Simulation summary

We ran GW (G0W0@HSE06) on Cl (elemental chlorine) (No. 64) (+1.5% uniaxial deformation along [100]) (remark: doubtful: the step to a band edge, which was taken from another method's bands, may not hold here) and found that its computed smallest direct gap is 7.017 eV.
We ran DFT-r2SCAN on PtTi$_3$Si$_4$ (No. 6) (-1.5% uniaxial deformation along [001]) and found that its largest Si–ligand distance in the first coordination shell is 2.784 Å and its average lateral strain is 0.480 %.
We ran SevenNet-0 (machine-learned potential) on GaPu (No. 139) (+0.75% uniaxial deformation along [110]) (remark: doubtful) and found that its E$_{strained}$ − E$_{unstrained}$ is 0.360 meV/atom and its uniaxial stress (+ tensile, − compressive) is 0.667 GPa.
When SnAuRhTi (No. 216) is calculated with PET-MAD-S 1.6 (machine-learned potential) (remark: doubtful: the cell is unstable against strain in DFT), the C11 is 158.8 GPa, the C12 is 154.8 GPa and the C44 is -90.37 GPa.
When Al$_5$InP$_2$As$_4$ (No. 156) (biaxially strained by -1.5% in the (0001) plane) is calculated with DD-PBE0, the computed smallest direct gap is 1.779 eV and the median energy of optical excitations is 5.021 eV.
We ran DFT-PBEsol on Na2AlH5 (P4/mmm) (+3.6% biaxial strain in the (110) plane, other dimensions held) and found that its m$_e$* is 0.44 m₀.
When SnInAg (No. 216) (keeping the CuInSn lattice) is calculated with PET-OMat-S (machine-learned potential), the bulk modulus is 118 GPa.
We ran SevenNet-0 (machine-learned potential) on Be3Zn3Se4Te2 (P3m1) and found that its heat of formation is -0.59 eV/atom.